Calculated properties

RhNiV2 (Cmcm, no. 63), +3% uniaxial strain along [100] by SCAN+rVV10 → computed bandgap energy 0.00 eV
GaAlIn6As8 (Amm2, no. 38), on the lattice of In6AlGaSb8 by DFT (PBEsol) → computed bandgap energy 0.00 eV
pyrochlore indium disilicate, +5.4% shear strain between [001] and [110] by hybrid DFT (HSE06) → computed bandgap energy 3.83 eV
Ti3Nb2ZrGe2Si (Amm2, no. 38), +1.2% biaxial strain in the (010) plane by DFT (PBEsol) → computed bandgap energy 0.00 eV
RbVBr3 (P63/mmc) by hybrid DFT (HSE06) → computed bandgap energy 3.24 eV
CrRuFeGa (F-43m) by DFT (r2SCAN) → computed bandgap energy 0.00 eV
In2Zr3S6 (C2/m, no. 12), -2.25% biaxial strain in the (010) plane by MVS → computed bandgap energy 0.00 eV
Cs2BaGe2Te4 (C2/m) by DFT (r2SCAN) → computed bandgap energy 0.73 eV